DFT results

TaCoRuIn (F-43m) | DFT-r2SCAN | permittivity at 633 nm (ε1) 20 | permittivity at 633 nm (ε2) 17
Ti<sub>3</sub>NiIr<sub>2</sub>Ga<sub>2</sub>Al (Amm2) | DFT-r2SCAN | shear modulus 95.9 GPa | Young's modulus 246 GPa | Poisson ratio 0.28 | density 9.53 g/cm³ | hydrostatic bulk modulus 186 GPa | universal anisotropy index 0.06
HfOS (P2<sub>1</sub>3) | DFT-r2SCAN | volume 15.3 Å³ per atom
SrMg2ZnGa (I4mm) | DFT-r2SCAN | unscreened plasma energy of free electrons 5.47 eV | least unscreened plasma energy over polarisations 4.96 eV | lowest plasmon 11.17 eV | plasmonic quality −ε1/ε2 at 633 nm 0.75 | sunlight absorbed by an opaque piece 34 % | daylight through a 10 nm film 30 %